Simulation summary

Task: estimate the r²SCAN (VASP, relaxed) result for Se-doped a-Ti0.50Si0.50/Si contact sample 14 (dopant on Si site 3, layer 1, coordination: 4 Ti + 2 Si).
Answer: segregation energy from the bulk -1.52 eV, shift of the electron barrier -0.0208 eV and volume added by the dopant 3.44 Å³

Task: estimate the r²SCAN (VASP, relaxed, k points: 4) result for As-doped a-Ti0.50(Si,Ge)0.50/Si0.5Ge0.5 contact sample 2 (dopant on Si site 1, plane 5, coordination: 2 Ge + 2 Si).
Answer: segregation energy from the bulk -0.312 eV, shift of the electron barrier -0.573 eV and volume added by the dopant 3.02 Å³

Task: estimate the r²SCAN (VASP, relaxed) result for In for Si in plane 2 (site 1, with 4 Si as neighbours) at a contact of amorphous Ti0.50Si0.50 on Si, sample 12.
Answer: segregation energy from the bulk -0.735 eV, shift of the electron barrier 0.0611 eV and volume added by the dopant -1.74 Å³

Task: estimate the HSE06 + SOC result for In-doped a-Hf0.50Si0.50/Si contact sample 3 (dopant on Si site 2, layer 2, coordination: 1 Hf + 4 Si).
Answer: segregation energy from the bulk -1.57 eV and shift of the electron barrier 0.341 eV

Q: What does HSE06 + SOC give for Ga-doped a-Ti0.50(Si,Ge)0.50/Si0.5Ge0.5 contact sample 14 (dopant on Si site 1, plane 4, coordination: 2 Ge + 2 Si)?
A: The segregation energy from the bulk is -0.427 eV and the shift of the electron barrier is 0.740 eV.

Task: estimate the r²SCAN (VASP, relaxed) result for P substituting for Si in atomic plane 3 of the interface between amorphous Ti0.62(Si,Ge)0.38 and Si0.5Ge0.5 (site 1, 4 Si nearest neighbours, sample 3).
Answer: segregation energy from the bulk -0.697 eV, shift of the electron barrier -0.387 eV and volume added by the dopant -0.443 Å³

Q: What does r²SCAN (VASP, relaxed) give for a-Ni0.50Si0.50/Si contact sample #3 with Si-site Ga in the film (site #10, neighbors 7 × Ni, 2 × Si)?
A: The segregation energy from the bulk is -0.737 eV, the shift of the electron barrier is 0.0177 eV and the volume added by the dopant is 0.978 Å³.

Q: What does HSE06 + SOC give for B-doped a-Ti0.50Si0.50/Si contact sample 10 (dopant on Si site 1, layer 1, coordination: 1 Ti + 4 Si)?
A: The segregation energy from the bulk is -0.857 eV and the shift of the electron barrier is 0.201 eV.

Task: estimate the PET-MAD (a learned potential, unrelaxed) result for a-Ti0.33Si0.67/Si interface model 1 with P_Si in plane 3 (site 1, 4 Si in the first shell).
Answer: segregation energy from the bulk -0.2 eV

Q: What does r²SCAN (VASP, relaxed) give for a-Ti0.50Si0.50/Si interface model 15 with As_Si in plane 2 (site 1, 4 Si in the first shell)?
A: The segregation energy from the bulk is -0.413 eV, the shift of the electron barrier is -0.276 eV and the volume added by the dopant is 2.38 Å³.

Task: estimate the HSE06 + SOC result for In for Si in plane 2 (site 1, with 4 Si as neighbours) at a contact of amorphous Mo0.33Si0.67 on Si, sample 1.
Answer: segregation energy from the bulk -0.915 eV and shift of the electron barrier 0.303 eV

Q: What does r²SCAN (VASP, relaxed) give for the a-Ti0.50(Si,Ge)0.50/Si0.5Ge0.5 interface (wide sample 9) with one Si atom on the amorphous side (site 15, surrounded by 5 Ti and 2 Ge) replaced by Se?
A: The segregation energy from the bulk is -2.37 eV, the shift of the electron barrier is -0.0323 eV and the volume added by the dopant is 4.86 Å³.

Q: What does PET-MAD (a learned potential, unrelaxed) give for S for Ge in plane 2 (site 3, with 1 Ti and 4 Ge as neighbours) at a contact of amorphous Ti0.50Ge0.50 on Ge, sample 1?
A: The segregation energy from the bulk is -1.07 eV.

Task: estimate the HSE06 + SOC result for B for Si in plane 1 (site 1, with 1 Ti, 1 Ge and 3 Si as neighbours) at a contact of amorphous Ti0.50(Si,Ge)0.50 on Si0.5Ge0.5, sample 1.
Answer: segregation energy from the bulk -0.649 eV and shift of the electron barrier 0.282 eV

Task: estimate the HSE06 + SOC (our DFT code) result for the Ge-site Sb impurity in the amorphous overlayer of the Ti0.50(Si,Ge)0.50/Si0.5Ge0.5 contact (wide sample #3, site #17, neighbors Ti ×5, Ge ×1, Si ×3).
Answer: segregation energy from the bulk -0.297 eV and shift of the electron barrier 0.0155 eV

Task: estimate the r²SCAN (VASP, relaxed) result for a-Mo0.33Si0.67/Si interface model 3 with Al_Si in plane 4 (site 1, 4 Si in the first shell).
Answer: segregation energy from the bulk 0.107 eV, shift of the electron barrier 0.395 eV and volume added by the dopant -0.0741 Å³

Q: What does r²SCAN (VASP, relaxed) give for a-Ti0.50Si0.50/Si interface model 3 with Ga_Si in plane 4 (site 1, 4 Si in the first shell)?
A: The segregation energy from the bulk is -0.867 eV, the shift of the electron barrier is 0.611 eV and the volume added by the dopant is 0.468 Å³.

Task: estimate the r²SCAN (VASP, relaxed) result for a-Ni0.50Si0.50/Si interface model 3 with Sb_Si in plane 1 (site 1, 4 Si in the first shell).
Answer: segregation energy from the bulk -1.11 eV, shift of the electron barrier -0.302 eV and volume added by the dopant 7.60 Å³

Task: estimate the r²SCAN (VASP, unrelaxed) result for a-Ti0.50Ge0.50/Ge interface model 1 with As_Ge in plane 2 (site 2, 4 Ge in the first shell).
Answer: segregation energy from the bulk -0.415 eV and shift of the electron barrier -0.346 eV

Q: What does HSE06 (our DFT code, unrelaxed) give for B-doped a-Co0.50Si0.50/Si contact sample 1 (dopant on Si site 2, layer 1, coordination: 3 Co + 4 Si)?
A: The segregation energy from the bulk is -0.493 eV and the shift of the electron barrier is 0.0594 eV.

Task: estimate the HSE06 (VASP, unrelaxed) result for a substitutional sulfur impurity at the Si0.5Ge0.5/amorphous Ti0.62(Si,Ge)0.38 junction (sample 3, atomic plane 3, germanium site 3, adjacent to 1 titanium, 1 germanium and 2 silicon atoms).
Answer: segregation energy from the bulk -1.71 eV and shift of the electron barrier -0.822 eV

Q: What does PET-MAD (a learned potential, unrelaxed) give for C replacing Ge on the amorphous side of the Ti0.50(Si,Ge)0.50/Si0.5Ge0.5 contact (site 16 of wide sample 2, 8-fold Ti coordination)?
A: The segregation energy from the bulk is -0.521 eV.

Task: estimate the HSE06 + SOC result for Sn for Si in plane 3 (site 1, with 4 Si as neighbours) at a contact of amorphous Ti0.50Si0.50 on Si, sample 11.
Answer: segregation energy from the bulk 0.155 eV and shift of the electron barrier -0.0491 eV

Q: What does HSE06 + SOC give for sample 9 of the contact of amorphous Ti0.50(Si,Ge)0.50 on Si0.5Ge0.5 with Ge replaced by In at plane 3, site 4 (2 Ge and 2 Si neighbours)?
A: The segregation energy from the bulk is -0.722 eV and the shift of the electron barrier is 0.532 eV.

Task: estimate the PET-MAD (a learned potential, unrelaxed) result for the amorphous Ti0.50Ge0.50 contact to Ge with Sb substituted for Ge at film site 12 (neighbours: 7 Ti, sample 2).
Answer: segregation energy from the bulk -0.616 eV

Task: estimate the r²SCAN (VASP, relaxed) result for a-Ti0.50Si0.50/Si interface model 9 with Al_Si in plane 4 (site 4, 4 Si in the first shell).
Answer: segregation energy from the bulk -0.924 eV, shift of the electron barrier 0.583 eV and volume added by the dopant 1.48 Å³

Task: estimate the PET-MAD (a learned potential, unrelaxed) result for a-Ti0.50Si0.50/Si interface model 20 with Sb_Si in plane 1 (site 1, 4 Si in the first shell).
Answer: segregation energy from the bulk -0.276 eV

Task: estimate the r²SCAN (VASP, relaxed) result for a-Co0.50Si0.50/Si interface model 2 with P_Si in plane 3 (site 3, 4 Si in the first shell).
Answer: segregation energy from the bulk -0.635 eV, shift of the electron barrier -0.592 eV and volume added by the dopant 0.0846 Å³

Q: What does PET-MAD (a learned potential, unrelaxed) give for C for Si in the film (site 1, with 6 Ti and 2 Si as neighbours) at a contact of amorphous Ti0.50Si0.50 on Si, sample 11?
A: The segregation energy from the bulk is -0.0731 eV.

Task: estimate the r²SCAN (VASP, relaxed) result for P-doped a-Ti0.50Ge0.50/Ge contact sample 1 (dopant on Ge site 3, layer 1, coordination: 2 Ti + 3 Ge).
Answer: segregation energy from the bulk -0.838 eV, shift of the electron barrier -0.145 eV and volume added by the dopant -3.06 Å³

Q: What does r²SCAN (VASP, relaxed) give for a-Ti0.50Ge0.50/Ge interface model 1 with B_Ge in plane 2 (site 2, 4 Ge in the first shell)?
A: The segregation energy from the bulk is 0.215 eV, the shift of the electron barrier is 0.211 eV and the volume added by the dopant is -17.2 Å³.

Task: estimate the HSE06 + SOC (our DFT code) result for Sb for Si in plane 4 (site 1, with 4 Si as neighbours) at a contact of amorphous Pt0.50Si0.50 on Si, sample 1.
Answer: segregation energy from the bulk -0.782 eV and shift of the electron barrier -1.21 eV